Simulation summary

4H-SiC in P63mc, C-site S, 4H polytype, charge +1, spin 1/2, on the hexagonal site of C, about Cs symmetry, nucleus: Si with 4 C at 1.88 to 1.89 Å, 2.71 Å from the atom with the most spin, mean of 2 alike | DD-PBE0 on HSE06 geometries | Voronoi spin population of the atom 0.052 electrons
beta-Ga2O3, O-site S, charge +1, spin 1/2, on the O site with 3 Ga at a mean 1.91 Å, about C1 symmetry, nucleus: Ga with 5 O at 1.92 to 2.12 Å and 1 S at 2.32 Å, 2.32 Å from the atom with the most spin | PBEsol on HSE06 geometries (remark: this charge is never the stable one) | Voronoi spin population of the atom 0.000 electrons
sapphire (Al2O3), Al-site Pt, charge +2, spin 1/2, about C1 symmetry, nucleus: Pt with 6 O at 1.90 to 1.98 Å, part of the defect and with the most spin | HSE06 hybrid DFT | Voronoi spin population of the atom 0.372 electrons | s-orbital spin population in the atom's PAW sphere 0.001 electrons | l = 1 component of the spin population in the atom's PAW sphere 0.001 electrons | d contribution to the site's PAW-sphere spin magnetisation 0.368 electrons
monoclinic HfO2, interstitial H atom complexed with Hf-site Zr, charge 0, spin 1/2, about C1 symmetry, nucleus: Hf with 7 O at 2.05 to 2.25 Å, 3.53 Å from the atom with the most spin | r²SCAN on HSE06 geometries (remark: this charge is never the stable one) | Voronoi spin population of the atom 0.013 electrons
cubic BN, interstitial H atom complexed with B-site Mg, charge -1, spin 1/2, about C3v symmetry, nucleus: N with 4 B at 1.56 to 1.59 Å, 3.14 Å from the atom with the most spin, mean of 3 alike | r²SCAN on HSE06 geometries (remark: this charge is never the stable one) | Voronoi spin population of the atom 0.003 electrons
α-quartz GeO2 in P3121, Hf on Ge's site next to a vacancy of Ge, charge -1, spin 1/2, about C1 symmetry, nucleus: Hf with 6 O at 1.97 to 2.57 Å, part of the defect, 2.57 Å from the atom with the most spin | PBEsol on HSE06 geometries | Voronoi spin population of the atom -0.004 electrons
cubic Y2O3, O-site Cl, charge -1, spin 1, about C1 symmetry, nucleus: Y with 6 O at 2.23 to 2.36 Å, 5.45 Å from the atom with the most spin | r²SCAN on HSE06 geometries | Voronoi spin population of the atom 0.116 electrons
zinc-blende InP in F-43m, Si on In's site next to interstitial H, charge +1, spin 1/2, about C3v symmetry, nucleus: P with 4 In at 2.55 to 2.56 Å, 8.67 Å from the atom with the most spin, mean of 3 alike | r²SCAN on HSE06 geometries (remark: this charge is never the stable one) | Voronoi spin population of the atom 0.015 electrons
diamond cubic Si, interstitial Co atom complexed with substitutional Zn, charge 0, spin 1/2, about Cs symmetry, nucleus: Si with 4 Si at 2.34 to 2.36 Å, 4.8 Å from the atom with the most spin | r²SCAN on HSE06 geometries (remark: the ground state is unsure; may be spin-contaminated) | Voronoi spin population of the atom -0.032 electrons
HfZrO4 in Pc, W on Hf's site next to a vacancy of O, polar orthorhombic phase, Hf and Zr in alternate (001) planes, charge 0, spin 1, on the O site with 2 Hf and 2 Zr at a mean 2.19 Å, about C1 symmetry, nucleus: Hf with 7 O at 2.05 to 2.25 Å, 3.49 Å from the atom with the most spin | r²SCAN on HSE06 geometries | Voronoi spin population of the atom 0.005 electrons
hexagonal La2O3 in P-3m1, La-site Ge, charge 0, spin 1/2, about C3v symmetry, nucleus: La with 7 O at 2.36 to 2.76 Å, 3.91 Å from the atom with the most spin, mean of 6 alike | DD-PBE0 on HSE06 geometries (remark: this charge is never the stable one) | Voronoi spin population of the atom 0.005 electrons
zinc-blende SiGe, Si-site Y, an ordered alloy, charge 0, spin 1/2, about Cs symmetry, nucleus: Ge with 4 Si at 2.39 to 2.42 Å, 3.19 Å from the atom with the most spin, mean of 2 alike | PBEsol on HSE06 geometries (remark: sensitive to the k-mesh) | Voronoi spin population of the atom 0.013 electrons
baddeleyite (ZrO2), Zr-site Ti complexed with Zr-site La, charge 0, spin 1/2, about C1 symmetry, nucleus: Ti with 6 O at 1.85 to 2.14 Å, part of the defect, 2.89 Å from the atom with the most spin | HSE06 hybrid DFT (remark: a lower, rearranged state exists) | Voronoi spin population of the atom -0.015 electrons | s-orbital spin population in the atom's PAW sphere -0.001 electrons | l = 1 component of the spin population in the atom's PAW sphere -0.001 electrons | d contribution to the site's PAW-sphere spin magnetisation -0.014 electrons
rutile (TiO2), interstitial H atom complexed with Ti-site Al, charge -1, spin 1/2, about C1 symmetry, nucleus: Ti with 6 O at 1.97 to 2.04 Å, with the most spin | DD-PBE0 on HSE06 geometries | Voronoi spin population of the atom 0.596 electrons
β-Si3N4, Si-on-N antisite complexed with Si-site Hf, charge -2, spin 1/2, on the N site with 3 Si at a mean 1.74 Å, about C1 symmetry, nucleus: Si with 4 N at 1.70 to 1.75 Å, 5.11 Å from the atom with the most spin | PBEsol on HSE06 geometries | Voronoi spin population of the atom 0.011 electrons
rutile SnO2 in P42/mnm, Sn-site Ni, charge -2, spin 1, about D2h symmetry, nucleus: Sn with 6 O at 2.01 to 2.10 Å, 3.14 Å from the atom with the most spin, mean of 2 alike | PBEsol on HSE06 geometries (remark: not a gapped ground state in this method) | Voronoi spin population of the atom -0.002 electrons
Si2N2O in Cmc21, C on N's site next to N on O's site, charge -1, spin 1/2, about C1 symmetry, nucleus: Si with 1 O at 1.63 Å, 2 N at 1.73 Å and 1 C at 1.79 Å, 1.79 Å from the atom with the most spin | DD-PBE0 on HSE06 geometries | Voronoi spin population of the atom 0.020 electrons
wurtzite AlN in P63mc, Hf on Al's site next to Sc on Al's site, charge -1, spin 1, about Cs symmetry, nucleus: Hf with 5 N at 2.05 to 2.79 Å, part of the defect and with the most spin | r²SCAN on HSE06 geometries | Voronoi spin population of the atom 0.647 electrons
alpha-quartz SiO2, Si-site Mg complexed with Si-site Mg, charge -1, spin 1/2, about C1 symmetry, nucleus: Si with 4 O at 1.56 to 1.64 Å, 3.88 Å from the atom with the most spin | r²SCAN on HSE06 geometries | Voronoi spin population of the atom 0.003 electrons
InGaZnO4 in P2/m, Li on Zn's site next to W on In's site, Ga and Zn ordered in rows, charge 0, spin 1, on the In site with 6 O at a mean 2.19 Å, about C1 symmetry, nucleus: W with 6 O at 1.98 to 2.13 Å, part of the defect and with the most spin | HSE06 hybrid DFT (remark: sensitive to the k-mesh) | Voronoi spin population of the atom 1.534 electrons | s-orbital spin population in the atom's PAW sphere 0.118 electrons | l = 1 component of the spin population in the atom's PAW sphere 0.004 electrons | d contribution to the site's PAW-sphere spin magnetisation 1.450 electrons | atomic f spin population ρf (PAW sphere) 0.001 electrons
cubic GaP, Ga-site Zn complexed with P-site O, charge -1, spin 1/2, about Cs symmetry, nucleus: P with 4 Ga at 2.36 to 2.37 Å, 6.0 Å from the atom with the most spin, mean of 2 alike | PBEsol on HSE06 geometries (remark: this charge is never the stable one) | Voronoi spin population of the atom 0.019 electrons
zinc-blende GaAs in F-43m, C on As's site next to a vacancy of As, charge +1, spin 1/2, about Cs symmetry, nucleus: Ga with 3 As at 2.44 to 2.45 Å, with the most spin | PBEsol on HSE06 geometries (remark: this charge is never the stable one) | Voronoi spin population of the atom 0.308 electrons
hafnon (HfSiO4), Si-site vacancy complexed with Hf-site Ti, charge -1, spin 1/2, about C2v symmetry, nucleus: Si with 4 O at 1.62 to 1.64 Å, 4.28 Å from the atom with the most spin, mean of 2 alike | PBEsol on HSE06 geometries | Voronoi spin population of the atom 0.000 electrons
diamond-cubic Ge in Fd-3m, Y on Ge's site, at the measured lattice, charge 0, spin 1/2, about C3v symmetry, nucleus: Ge with 4 Ge at 2.45 to 2.48 Å, 4.35 Å from the atom with the most spin, mean of 3 alike | r²SCAN on HSE06 geometries (remark: this charge is never the stable one; probably depends on the cell's size; sensitive to the k-mesh) | Voronoi spin population of the atom 0.026 electrons